DFT results

At the DFT (PBE) level, Mo₆AgPt [Pm3̄] shows a computed bandgap of 0.0 eV.